DFT results

NpRh2Ge2(100) (I4/mmm), t_film = 6.1 Å; PBEsol; net magnetic moment 0.8 μB per atom
CrPt5(110) (P4/mmm), t_film = 7.7 Å; HSE06; net magnetic moment 0.5 μB per atom